Calculated properties

formula & symmetry & theory & result \\
\hline
CaLa2H8 & Immm & r2SCAN & c-axis electron effective mass 0.65 m_e; electron mass parallel to the a-axis 0.83 m_e; b-axis electron effective mass 1.4 m_e \\
CaLaAuTe3 & Cmcm & r2SCAN & r2SCAN-calculated gap in the absence of spin-orbit effects 1.04 eV \\
RbZn(HSeO3)2Cl & P2/c & r2SCAN & me* (4° from a*) 1.1 m_e; b-axis electron effective mass 1.6 m_e; me* at 4° from c 1.9 m_e \\
Zr7Ir2Te2 & Imm2 & r2SCAN & average interband ε₂ between 800 and 2500 nm 33 \\